Relaxed structures from a DFT study of interstitial C near the interface of Al2O3 on 4H-SiC(0001)

They can include metastable forms and reference structures, such as a clean host or a free molecule. Learned potentials proposed many of the starting structures, and made any amorphous part.

A periodic cell (Al50C76H4O81Si75), relaxed in r2SCAN:
286
Lattice="11.0974 0 0 -0.4268 11.0892 0 0.2194 0.2714 24.2736" pbc="T T T"
C 8.172 0.774 0.117
C 10.32 3.051 0.209
C 7.309 3.723 0.21
C 4.275 4.412 0.167
C 6.478 6.632 0.219
C 0.432 8.181 0.2
C 5.58 9.604 0.173
C 0.051 0.065 0.284
C 5.168 1.489 0.303
C 3.423 7.483 0.256
C 8.672 8.89 0.255
C 2.579 10.45 0.277
C 2.206 2.309 0.367
C 1.284 5.208 0.364
C 9.453 5.953 0.417
Si 6.479 0.241 0.798
Si 8.601 2.495 0.786
Si 5.601 3.243 0.832
Si 4.733 6.162 0.756
Si 6.885 8.375 0.784
Si 0.451 1.813 0.876
Si 7.724 5.424 0.897
Si 1.697 6.987 0.855
Si 3.916 9.178 0.887
Si 0.865 9.871 0.878
Si 8.994 10.658 0.85
Si 3.485 1.045 0.972
Si 2.63 4.027 0.992
Si 10.697 4.712 1.041
Si 9.908 7.672 0.981
C 6.465 0.269 2.716
C 8.596 2.492 2.718
C 5.597 3.238 2.738
C 4.729 6.197 2.693
C 6.901 8.411 2.703
C 9.018 10.639 2.746
C 3.467 1.029 2.815
C 0.485 1.774 2.768
C 2.612 3.995 2.835
C 7.727 5.442 2.78
C 1.745 6.939 2.76
C 9.876 7.677 2.832
C 3.884 9.174 2.761
C 0.908 9.896 2.767
C 10.712 4.71 2.87
Si 5.181 7.919 3.348
Si 1.75 0.529 3.41
Si 9.864 1.273 3.389
Si 6.889 1.999 3.358
Si 3.907 2.759 3.423
Si 0.905 3.48 3.449
Si 8.991 4.204 3.424
Si 6.011 4.966 3.375
Si 3.039 5.73 3.403
Si 0.055 6.447 3.449
Si 8.155 7.175 3.397
Si 2.181 8.662 3.401
Si 10.294 9.412 3.411
Si 7.313 10.134 3.37
Si 4.339 10.88 3.402
C 1.756 0.525 5.297
C 9.869 1.267 5.29
C 6.883 2 5.269
C 3.897 2.745 5.304
C 0.909 3.476 5.321
C 9.003 4.211 5.31
C 6.012 4.964 5.271
C 3.037 5.712 5.293
C 0.054 6.438 5.322
C 8.154 7.179 5.285
C 5.176 7.919 5.258
C 2.186 8.657 5.293
C 10.297 9.407 5.294
C 7.311 10.133 5.269
C 4.326 10.876 5.289
Si 6.461 0.273 5.908
Si 3.467 1.015 5.918
Si 0.478 1.752 5.933
Si 8.583 2.488 5.925
Si 5.607 3.237 5.905
Si 2.616 3.98 5.924
Si 10.719 4.706 5.933
Si 7.721 5.454 5.908
Si 4.742 6.2 5.906
Si 1.758 6.936 5.936
Si 9.864 7.678 5.916
Si 6.881 8.414 5.909
Si 3.897 9.148 5.915
Si 0.907 9.887 5.928
Si 9.014 10.628 5.922
C 6.456 0.268 7.793
C 3.467 1.011 7.799
C 0.484 1.748 7.819
C 8.583 2.482 7.823
C 5.606 3.234 7.79
C 2.615 3.972 7.81
C 10.723 4.7 7.811
C 7.725 5.456 7.785
C 4.736 6.197 7.793
C 1.754 6.928 7.819
C 9.867 7.668 7.781
C 6.883 8.413 7.797
C 3.894 9.148 7.808
C 0.91 9.876 7.805
C 9.016 10.618 7.807
Si 5.178 1.501 8.417
Si 2.199 2.243 8.439
Si 10.295 2.97 8.443
Si 7.306 3.736 8.425
Si 4.324 4.467 8.42
Si 1.331 5.2 8.438
Si 9.442 5.959 8.426
Si 6.445 6.691 8.413
Si 3.454 7.428 8.44
Si 5.606 9.633 8.446
Si 10.731 11.099 8.438
Si 8.154 0.743 8.452
Si 0.452 8.152 8.456
Si 8.608 8.876 8.458
Si 2.609 10.38 8.458
C 9.401 5.785 10.231
C 5.178 1.5 10.29
C 7.278 3.715 10.345
C 4.316 4.458 10.317
C 6.429 6.68 10.296
C 3.413 7.422 10.342
C 0.384 8.166 10.331
C 8.699 8.854 10.34
C 5.623 9.611 10.349
C 10.747 11.091 10.314
C 8.146 0.728 10.35
C 2.212 2.247 10.351
C 10.295 2.913 10.374
C 1.314 5.171 10.356
C 2.614 10.387 10.359
Si 10.676 4.661 10.825
Si 7.717 5.464 10.835
Si 0.511 1.69 10.911
Si 8.546 2.449 10.891
Si 5.59 3.213 10.899
Si 2.62 3.971 10.934
Si 4.728 6.195 10.919
Si 1.68 6.923 10.948
Si 3.889 9.139 10.947
Si 9.061 10.564 10.944
Si 6.429 0.254 10.977
Si 3.495 1.016 10.956
Si 6.935 8.383 10.97
Si 0.865 9.831 10.99
C 10.073 8.367 11.113
Si 9.633 6.759 11.976
H 0.577 1.626 12.384
O 8.097 5.94 12.434
H 4.717 6.168 12.416
O 10.439 5.1 12.46
O 6.199 0.321 12.612
O 3.658 1.137 12.638
O 8.441 2.471 12.56
O 5.598 3.192 12.575
O 2.76 4.003 12.621
O 1.787 6.871 12.627
O 6.857 8.337 12.586
O 3.798 9.216 12.611
O 1.045 9.738 12.633
O 9.001 10.73 12.581
Al 4.007 2.884 13.546
O 9.615 7.555 13.475
Al 4.273 10.8 13.473
Al 2.073 8.528 13.648
Al 9.556 1.084 13.72
Al 6.891 2.406 13.746
Al 9.39 4.119 13.695
Al 10.051 9.433 13.728
Al 7.864 7.727 13.842
Al 2.569 5.443 13.906
O 10.411 2.688 13.998
O 10.432 11.151 14.413
O 7.722 3.9 14.485
O 7.984 1.138 14.632
O 5.169 1.996 14.638
O 2.787 10.134 14.615
O 3.94 4.411 14.707
O 2.894 7.108 14.707
O 2.027 1.634 14.845
O 0.487 8.92 14.804
O 8.379 9.23 14.771
Al 1.065 10.97 14.82
O 1.267 4.567 14.92
Al 0.744 2.795 15.028
O 9.766 5.188 15.091
O 5.199 10.496 15.156
O 7.546 6.884 15.363
Al 7.929 5.175 15.752
Al 6.763 11.184 15.77
Al 0.162 5.512 15.966
Al 3.859 9.645 16.084
Al 4.79 1.385 16.238
Al 4.459 4.416 16.391
Al 8.089 8.507 16.384
Al 2.845 7.198 16.47
O 10.937 2.42 16.58
O 0.968 6.938 16.578
Al 0.378 8.672 16.63
O 0.595 10.714 16.627
O 6.265 4.402 16.728
O 4.553 8.027 16.832
O 6.438 1.411 16.89
O 2.334 8.913 16.873
O 7.337 10.095 17.025
O 3.503 11.15 17.042
O 4.087 2.8 17.117
O 3.26 5.56 17.241
O 9.697 8.517 17.164
O 8.883 5.108 17.334
Al 0.243 0.99 17.547
O 0.373 4.73 17.617
Al 6.857 2.965 17.699
Al 10.048 3.608 17.733
O 7.28 7.505 17.802
Al 1.937 10.497 17.847
O 8.543 2.66 18.089
Al 5.599 7.804 18.258
O 1.86 1.166 18.354
Al 1.905 5.188 18.413
Al 8.633 6.503 18.392
Al 3.313 2.15 18.563
O 0.578 9.07 18.611
O 9.69 11.255 18.556
Al 7.077 10.355 18.774
O 5.514 9.501 18.944
Al 9.903 9.125 19.003
O 10.664 2.637 19.194
O 2.412 3.589 19.199
Al 9.17 1.494 19.396
O 6.159 3.482 19.352
O 9.814 7.27 19.435
O 2.649 10.065 19.379
O 4.611 1.209 19.476
O 5.341 6.466 19.538
O 7.366 0.869 19.586
O 8.186 9.342 19.64
O 1.701 6.453 19.677
Al 4.272 10.494 19.698
O 8.127 5.521 19.782
Al 1.781 8.438 19.823
Al 6.464 5.131 19.961
Al 1.041 2.841 20.087
Al 5.935 2.063 20.455
O 3.405 8.17 20.564
Al 9.434 6.295 20.933
O 10.216 9.721 20.941
O 1.527 1.371 21.027
Al 4.408 6.917 21.091
O 9.63 1.196 21.195
O 0.682 4.177 21.168
Al 1.501 5.812 21.423
Al 8.529 9.196 21.424
Al 11.161 0.281 21.48
O 1.371 9.061 21.518
O 4.511 10.353 21.455
O 4.429 2.564 21.601
O 3.414 5.48 21.603
O 11.023 6.84 21.734
O 8.284 7.405 21.72
O 7.209 2.356 21.799
O 6.444 5.154 21.793
O 5.735 7.898 21.855
O 9.255 4.689 22.012
Al 3.023 9.338 22.038
O 7.278 10.378 21.968
Al 2.992 1.441 22.117
Al 8.27 0.961 22.379
Al 7.662 3.966 22.525
Al 0.003 8.514 22.535
Al 5.763 9.616 22.485
Al 3.935 4.066 22.611
Al 6.883 6.794 22.57
Al 10.849 4.181 22.721
O 2.736 10.954 23.025
O 0.384 0.346 23.133
O 3.512 8.012 23.092
O 9.378 9.148 23.113
O 2.599 2.813 23.165
O 1.226 5.24 23.208
H 5.364 1.752 23.483
H 9.724 6.271 23.604

A periodic cell (Al50C76H4O81Si75, charge +1, net moment 1 μB), relaxed in r2SCAN:
286
Lattice="11.0974 0 0 -0.4268 11.0892 0 0.2194 0.2714 24.2736" pbc="T T T"
C 8.167 0.771 0.111
C 10.315 3.053 0.213
C 7.305 3.72 0.202
C 4.271 4.411 0.161
C 6.474 6.63 0.213
C 0.427 8.18 0.194
C 8.666 8.887 0.248
C 5.574 9.602 0.167
C 0.047 0.063 0.28
C 5.164 1.492 0.299
C 3.42 7.484 0.264
C 2.577 10.449 0.272
C 2.201 2.309 0.362
C 1.281 5.21 0.365
C 9.45 5.954 0.412
Si 6.474 0.24 0.786
Si 8.596 2.495 0.778
Si 5.598 3.245 0.826
Si 4.73 6.162 0.75
Si 6.881 8.375 0.774
Si 8.989 10.658 0.839
Si 0.448 1.814 0.869
Si 7.722 5.424 0.887
Si 1.694 6.99 0.851
Si 3.913 9.181 0.884
Si 0.862 9.871 0.868
Si 3.482 1.047 0.964
Si 2.628 4.03 0.984
Si 10.694 4.716 1.038
Si 9.904 7.673 0.973
C 6.462 0.278 2.707
C 8.592 2.502 2.712
C 5.596 3.25 2.734
C 4.729 6.204 2.691
C 6.899 8.418 2.696
C 9.016 10.648 2.74
C 3.466 1.04 2.81
C 0.484 1.785 2.765
C 2.611 4.006 2.831
C 7.726 5.451 2.774
C 1.744 6.948 2.76
C 9.874 7.686 2.828
C 3.883 9.183 2.76
C 0.907 9.905 2.761
C 10.71 4.722 2.869
Si 6.885 2.01 3.345
Si 5.181 7.927 3.336
Si 1.749 0.539 3.396
Si 9.861 1.285 3.374
Si 3.907 2.773 3.413
Si 0.904 3.495 3.441
Si 8.989 4.216 3.416
Si 6.013 4.977 3.37
Si 3.041 5.741 3.395
Si 0.054 6.46 3.442
Si 8.153 7.184 3.387
Si 2.18 8.672 3.389
Si 10.292 9.422 3.397
Si 7.308 10.143 3.354
Si 4.338 10.892 3.389
C 5.177 7.933 5.249
C 1.757 0.544 5.288
C 9.866 1.29 5.277
C 6.879 2.019 5.258
C 3.9 2.77 5.298
C 0.91 3.503 5.318
C 9.005 4.233 5.305
C 6.019 4.984 5.272
C 3.043 5.73 5.291
C 0.055 6.461 5.32
C 8.154 7.196 5.282
C 2.187 8.674 5.287
C 10.295 9.426 5.288
C 7.305 10.148 5.257
C 4.325 10.895 5.279
Si 6.459 0.295 5.89
Si 3.471 1.042 5.893
Si 0.478 1.778 5.906
Si 8.576 2.511 5.907
Si 5.612 3.261 5.9
Si 2.619 4.003 5.919
Si 10.717 4.735 5.928
Si 7.727 5.474 5.908
Si 4.75 6.217 5.904
Si 1.765 6.95 5.92
Si 9.86 7.697 5.903
Si 6.877 8.429 5.896
Si 3.903 9.164 5.888
Si 0.907 9.905 5.901
Si 9.005 10.652 5.889
C 6.452 0.296 7.78
C 3.474 1.052 7.779
C 0.484 1.786 7.791
C 8.574 2.516 7.799
C 5.617 3.27 7.793
C 2.621 4.002 7.811
C 10.72 4.742 7.815
C 7.739 5.485 7.797
C 4.752 6.221 7.798
C 1.767 6.943 7.809
C 9.859 7.703 7.784
C 6.877 8.434 7.79
C 3.904 9.166 7.785
C 0.912 9.901 7.803
C 9.001 10.655 7.777
Si 8.145 0.79 8.422
Si 5.189 1.543 8.402
Si 2.197 2.278 8.423
Si 10.281 3.011 8.412
Si 7.318 3.776 8.443
Si 4.333 4.495 8.427
Si 1.334 5.221 8.45
Si 9.44 5.989 8.439
Si 6.462 6.707 8.436
Si 3.472 7.447 8.433
Si 0.466 8.149 8.401
Si 8.579 8.931 8.423
Si 5.608 9.664 8.432
Si 2.644 10.418 8.376
Si 10.706 11.152 8.37
C 8.134 0.784 10.327
C 5.195 1.558 10.277
C 2.205 2.283 10.341
C 10.27 3.005 10.287
C 4.335 4.489 10.33
C 9.459 6.018 10.323
C 6.467 6.707 10.322
C 3.464 7.45 10.338
C 0.474 8.138 10.311
C 8.576 8.945 10.312
C 5.6 9.665 10.341
C 2.662 10.437 10.283
C 10.712 11.147 10.258
C 7.333 3.8 10.367
C 1.334 5.213 10.367
Si 0.915 9.885 10.599
Si 3.513 1.087 10.934
Si 0.47 1.793 10.868
Si 8.567 2.506 10.892
Si 5.635 3.272 10.914
Si 2.632 4.006 10.942
Si 10.687 4.736 10.94
Si 4.771 6.221 10.936
Si 3.907 9.167 10.927
Si 9.003 10.656 10.901
Si 6.42 0.302 10.967
Si 7.782 5.549 11.023
Si 1.769 6.924 10.966
Si 9.844 7.74 10.987
Si 6.869 8.424 10.978
H 0.42 1.8 12.337
H 4.738 6.198 12.428
O 10.563 4.665 12.523
C 1.238 9.925 12.453
O 9.136 10.74 12.549
O 6.218 0.365 12.604
O 3.679 1.169 12.61
O 8.459 2.416 12.558
O 5.628 3.189 12.59
O 2.787 4 12.628
O 1.854 6.896 12.632
O 9.732 7.97 12.646
O 6.871 8.291 12.578
O 3.795 9.284 12.584
O 7.966 5.727 12.656
O 1.065 10.977 13
Al 4.049 2.884 13.536
Al 4.305 10.844 13.517
Al 7.995 7.376 13.576
Al 6.904 2.323 13.733
Al 9.37 4.086 13.677
Al 9.532 1.074 13.785
Al 2.172 8.39 13.754
Al 9.899 9.463 13.837
Al 2.562 5.343 13.964
O 10.348 2.614 14.145
O 7.934 1.02 14.61
O 5.115 1.873 14.614
O 7.733 3.741 14.568
O 2.79 10.041 14.642
O 10.269 11.087 14.623
O 3.943 4.339 14.738
O 2.921 7.008 14.748
O 0.465 8.901 14.66
O 8.484 8.88 14.652
Al 1.001 10.981 14.914
O 1.984 1.598 14.998
O 1.261 4.514 14.975
O 9.742 5.218 15.047
Al 0.705 2.765 15.111
O 5.196 10.426 15.154
O 7.557 6.758 15.256
Al 7.908 5.084 15.737
Al 6.701 11.165 15.812
Al 0.113 5.47 15.974
Al 3.86 9.584 16.098
Al 4.727 1.354 16.253
Al 8.063 8.333 16.282
Al 4.435 4.37 16.433
O 0.934 6.911 16.512
Al 2.829 7.137 16.512
Al 0.351 8.624 16.61
O 10.926 2.379 16.663
O 0.561 10.609 16.655
O 6.229 4.351 16.752
O 4.529 7.966 16.843
O 6.388 1.37 16.896
O 2.306 8.849 16.86
O 7.346 9.991 16.942
O 3.482 11.088 17.041
O 4.043 2.753 17.139
O 9.676 8.445 17.119
O 8.871 5.03 17.316
O 3.225 5.506 17.268
Al 0.212 0.915 17.566
O 0.335 4.712 17.637
Al 6.836 2.921 17.711
O 7.265 7.404 17.739
Al 10.023 3.558 17.775
Al 1.922 10.422 17.86
O 8.515 2.604 18.103
Al 5.603 7.746 18.245
O 1.834 1.075 18.356
Al 1.874 5.122 18.438
Al 8.619 6.425 18.372
Al 3.267 2.085 18.582
O 0.562 9.012 18.615
O 9.642 11.202 18.553
Al 7.1 10.289 18.716
O 5.523 9.452 18.904
Al 9.882 9.041 18.981
O 10.618 2.606 19.248
O 2.369 3.524 19.209
Al 9.137 1.442 19.41
O 6.136 3.434 19.359
O 9.804 7.201 19.405
O 2.669 9.984 19.363
O 4.586 1.162 19.476
O 5.337 6.426 19.53
O 7.349 0.792 19.564
O 8.17 9.262 19.616
O 1.687 6.411 19.674
Al 4.286 10.446 19.677
O 8.114 5.465 19.773
Al 1.767 8.39 19.834
Al 6.451 5.083 19.958
Al 1 2.811 20.124
Al 5.909 2.018 20.458
O 3.375 8.11 20.593
Al 9.428 6.257 20.922
O 10.197 9.67 20.934
O 1.515 1.335 21.027
Al 4.41 6.875 21.083
O 9.614 1.134 21.199
O 0.675 4.162 21.183
Al 1.501 5.792 21.427
Al 8.51 9.159 21.41
O 4.506 10.309 21.436
O 1.358 9.067 21.516
Al 10.724 11.319 21.478
O 4.42 2.532 21.599
O 3.41 5.446 21.598
O 11.018 6.825 21.72
O 8.281 7.368 21.709
O 7.202 2.319 21.787
O 6.432 5.121 21.79
O 5.729 7.862 21.847
O 9.247 4.667 22.009
Al 3.017 9.314 22.033
O 7.266 10.339 21.961
Al 2.977 1.419 22.117
Al 8.256 0.922 22.376
Al 7.655 3.934 22.514
Al -0.011 8.498 22.521
Al 5.75 9.58 22.479
Al 3.937 4.041 22.607
Al 6.88 6.763 22.563
Al 10.839 4.18 22.729
O 2.746 10.94 23.023
O 0.388 0.34 23.13
O 3.515 8.011 23.105
O 9.364 9.13 23.108
O 2.593 2.802 23.16
O 1.219 5.241 23.212
H 5.359 1.756 23.479
H 9.723 6.272 23.598

A periodic cell (Al50C76H4O81Si75), relaxed in r2SCAN:
286
Lattice="11.0974 0 0 -0.4268 11.0892 0 0.2194 0.2714 24.2736" pbc="T T T"
C 8.168 0.773 0.11
C 10.318 3.056 0.211
C 7.307 3.723 0.2
C 4.273 4.414 0.16
C 6.475 6.632 0.212
C 0.427 8.182 0.194
C 5.575 9.604 0.167
C 0.047 0.066 0.279
C 5.167 1.494 0.298
C 3.421 7.489 0.262
C 8.666 8.889 0.252
C 2.577 10.452 0.267
C 2.203 2.312 0.361
C 1.284 5.213 0.364
C 9.452 5.956 0.412
Si 6.476 0.243 0.787
Si 8.598 2.498 0.777
Si 5.601 3.248 0.826
Si 4.731 6.165 0.751
Si 6.882 8.378 0.776
Si 8.991 10.66 0.841
Si 0.45 1.816 0.87
Si 7.723 5.427 0.887
Si 1.695 6.993 0.851
Si 3.914 9.185 0.884
Si 0.864 9.873 0.867
Si 3.483 1.05 0.963
Si 2.63 4.032 0.985
Si 10.697 4.718 1.038
Si 9.906 7.676 0.976
C 6.466 0.281 2.707
C 8.597 2.506 2.71
C 5.601 3.254 2.732
C 4.733 6.208 2.689
C 6.904 8.422 2.696
C 9.02 10.651 2.739
C 3.47 1.043 2.807
C 0.489 1.788 2.763
C 2.615 4.01 2.829
C 7.73 5.454 2.773
C 1.748 6.951 2.759
C 9.879 7.689 2.828
C 3.887 9.187 2.758
C 0.911 9.908 2.759
C 10.715 4.726 2.868
Si 6.89 2.014 3.347
Si 5.185 7.931 3.339
Si 1.754 0.542 3.398
Si 9.866 1.288 3.377
Si 3.912 2.776 3.414
Si 0.909 3.498 3.443
Si 8.994 4.22 3.417
Si 6.017 4.981 3.372
Si 3.046 5.744 3.397
Si 0.06 6.463 3.445
Si 8.158 7.188 3.39
Si 2.185 8.676 3.393
Si 10.297 9.425 3.4
Si 7.314 10.147 3.358
Si 4.343 10.895 3.392
C 5.186 7.937 5.248
C 1.764 0.546 5.286
C 9.873 1.293 5.276
C 6.886 2.024 5.255
C 3.908 2.773 5.295
C 0.916 3.505 5.317
C 9.011 4.237 5.304
C 6.026 4.989 5.272
C 3.051 5.733 5.29
C 0.064 6.465 5.32
C 8.162 7.2 5.281
C 2.195 8.678 5.286
C 10.302 9.429 5.287
C 7.314 10.153 5.258
C 4.333 10.898 5.278
Si 6.467 0.3 5.892
Si 3.478 1.045 5.897
Si 0.486 1.779 5.913
Si 8.584 2.515 5.91
Si 5.619 3.265 5.903
Si 2.627 4.006 5.921
Si 10.725 4.738 5.931
Si 7.735 5.479 5.912
Si 4.757 6.223 5.909
Si 1.774 6.955 5.927
Si 9.869 7.702 5.91
Si 6.887 8.433 5.9
Si 3.911 9.167 5.896
Si 0.915 9.909 5.911
Si 9.015 10.656 5.897
C 6.465 0.305 7.777
C 3.483 1.055 7.773
C 0.493 1.785 7.791
C 8.584 2.521 7.798
C 5.625 3.275 7.791
C 2.63 4.004 7.807
C 10.728 4.745 7.812
C 7.749 5.489 7.796
C 4.76 6.228 7.801
C 1.779 6.947 7.811
C 9.871 7.707 7.786
C 6.89 8.439 7.789
C 3.916 9.171 7.786
C 0.922 9.903 7.799
C 9.016 10.66 7.78
Si 8.159 0.793 8.426
Si 5.195 1.546 8.405
Si 2.207 2.276 8.424
Si 10.294 3.012 8.415
Si 7.327 3.78 8.444
Si 4.34 4.5 8.429
Si 1.343 5.223 8.45
Si 9.451 5.994 8.443
Si 6.471 6.714 8.439
Si 3.481 7.456 8.448
Si 0.481 8.156 8.419
Si 8.594 8.937 8.43
Si 5.623 9.673 8.433
Si 2.65 10.421 8.391
Si 10.726 11.149 8.395
C 8.153 0.791 10.329
C 5.2 1.563 10.278
C 2.216 2.28 10.334
C 10.283 3.005 10.285
C 4.341 4.498 10.326
C 9.467 6.02 10.325
C 6.477 6.715 10.32
C 0.489 8.127 10.312
C 8.594 8.951 10.317
C 5.628 9.683 10.33
C 2.675 10.439 10.271
C 10.735 11.142 10.274
C 7.339 3.804 10.365
C 1.342 5.204 10.356
C 3.475 7.463 10.359
Si 0.943 9.878 10.712
Si 3.512 1.075 10.937
Si 0.485 1.788 10.885
Si 8.581 2.514 10.89
Si 5.637 3.278 10.911
Si 2.638 3.999 10.934
Si 10.696 4.734 10.938
Si 4.78 6.23 10.941
Si 3.933 9.199 10.937
Si 9.029 10.664 10.915
Si 6.438 0.321 10.97
Si 7.79 5.554 11.021
Si 1.777 6.909 10.979
Si 9.863 7.744 10.991
Si 6.884 8.435 10.974
H 0.446 1.845 12.347
H 4.761 6.193 12.432
O 10.558 4.659 12.521
C 1.25 9.744 12.508
O 6.25 0.443 12.614
O 3.675 1.174 12.613
O 8.465 2.436 12.556
O 5.623 3.205 12.584
O 2.781 3.987 12.617
O 1.852 6.78 12.646
O 6.884 8.296 12.572
O 3.93 9.365 12.565
O 9.134 10.747 12.567
O 7.968 5.73 12.655
O 9.737 7.971 12.654
O 0.976 10.854 13.054
Al 4.042 2.897 13.53
Al 4.308 10.865 13.502
Al 8.007 7.384 13.571
Al 6.894 2.298 13.706
Al 9.36 4.069 13.668
Al 9.538 1.061 13.809
Al 1.992 8.363 13.791
Al 2.529 5.365 13.927
Al 9.911 9.468 13.869
O 10.344 2.608 14.152
O 7.934 1.025 14.621
O 5.11 1.895 14.613
O 7.723 3.732 14.563
O 3.926 4.36 14.722
O 8.469 8.888 14.655
O 2.761 10.022 14.669
O 10.241 11.083 14.688
O 2.851 7.017 14.764
O 0.37 8.796 14.76
Al 1.018 10.998 14.881
O 1.986 1.615 15.004
O 1.25 4.518 14.975
O 9.738 5.204 15.05
Al 0.7 2.771 15.111
O 5.172 10.467 15.167
O 7.563 6.757 15.255
Al 7.907 5.078 15.724
Al 6.696 11.171 15.816
Al 0.109 5.467 15.979
Al 3.833 9.579 16.085
Al 4.721 1.334 16.237
Al 8.052 8.33 16.278
Al 4.421 4.364 16.413
Al 2.818 7.131 16.521
O 0.93 6.885 16.592
Al 0.334 8.607 16.632
O 0.578 10.599 16.646
O 10.917 2.375 16.668
O 6.214 4.353 16.747
O 4.529 7.961 16.824
O 6.377 1.367 16.902
O 2.306 8.834 16.906
O 7.334 9.991 16.945
O 4.036 2.744 17.123
O 9.651 8.431 17.146
O 3.478 11.082 17.064
O 8.857 5.028 17.317
O 3.228 5.5 17.273
Al 0.203 0.887 17.523
O 0.321 4.694 17.642
Al 6.822 2.925 17.696
O 7.253 7.404 17.741
Al 10.008 3.551 17.774
Al 1.916 10.42 17.864
O 8.498 2.596 18.09
Al 5.591 7.746 18.232
O 1.81 1.081 18.356
Al 1.859 5.13 18.423
Al 8.617 6.432 18.364
O 9.637 11.21 18.547
Al 3.252 2.084 18.56
O 0.543 9.016 18.628
Al 7.086 10.288 18.716
O 5.508 9.45 18.904
Al 9.868 9.038 18.986
O 2.36 3.526 19.198
O 10.58 2.635 19.275
Al 9.13 1.446 19.403
O 6.133 3.435 19.355
O 9.796 7.201 19.416
O 2.644 10.002 19.388
O 4.572 1.17 19.477
O 5.332 6.426 19.526
O 7.337 0.791 19.571
O 8.16 9.268 19.623
O 1.679 6.41 19.676
Al 4.272 10.454 19.668
O 8.109 5.471 19.771
Al 1.758 8.391 19.829
Al 6.447 5.084 19.95
Al 0.989 2.811 20.106
Al 5.905 2.017 20.449
O 3.371 8.112 20.583
Al 9.42 6.254 20.922
O 10.193 9.67 20.94
O 1.504 1.341 21.025
Al 4.407 6.877 21.071
O 9.604 1.127 21.198
O 0.682 4.157 21.186
Al 1.498 5.79 21.422
Al 8.506 9.16 21.415
O 4.504 10.31 21.429
O 1.354 9.053 21.52
Al 10.718 11.322 21.476
O 4.418 2.536 21.6
O 3.41 5.451 21.598
O 11.01 6.818 21.725
O 8.277 7.369 21.715
O 7.197 2.319 21.786
O 6.43 5.12 21.786
O 5.724 7.86 21.843
O 9.245 4.664 22.008
Al 3.013 9.318 22.023
O 7.261 10.337 21.968
Al 2.971 1.426 22.108
Al 8.25 0.922 22.375
Al 7.652 3.933 22.51
Al -0.016 8.493 22.522
Al 5.742 9.579 22.477
Al 3.936 4.044 22.605
Al 6.874 6.762 22.562
Al 10.841 4.18 22.725
O 2.744 10.945 23.017
O 0.387 0.343 23.128
O 3.519 8.024 23.104
O 9.363 9.13 23.111
O 2.592 2.805 23.159
O 1.222 5.244 23.212
H 5.361 1.759 23.478
H 9.724 6.275 23.598
